LDA run on monoclinic V2ZrTe4 (Cm) finished: magnetization M = 0.0 μB per atom
rVV10 run on monoclinic Sn3Nb2Se10 (C2/m) finished: formation energy = -0.5 eV atom⁻¹
HSE06+D3(BJ) run on trigonal SnHf4S9Te (P3m1) finished: calculated E_gap = 0.0 eV
WC run on monoclinic Sn2TiIn3O6 (C2/m) (remark: doubtful: it includes the strain energy of another functional's geometry) finished: formation energy = -1.5 eV atom⁻¹
LAK run on tetragonal AlCu2 (I4/mmm) finished: mean atomic volume = 13 Å³/atom
PBEsol+DMFT run on monoclinic Al5AgNi2Co2 (P2/m) finished: maximum PM-phase persistent d-shell moment = 0.242 Bohr magnetons, largest equal-time local magnetic moment of any d shell = 1.333 Bohr magnetons, quasiparticle mass enhancement 1/Z = 1.384
r²SCAN+rVV10 run on monoclinic W2ZrSeS5 (Cm) finished: formation energy = -1.0 eV atom⁻¹
r2SCAN run on ScNb3C2P2 (P3m1) finished: density ρ = 6.082 g cm⁻³, mean distance to the closest neighbouring atom = 2.326 angstrom, a = 3.304 angstrom, c-axis lattice parameter = 11.83 angstrom, ⟨d⟩ from the Sc site to its 3 NNs = 2.289 angstrom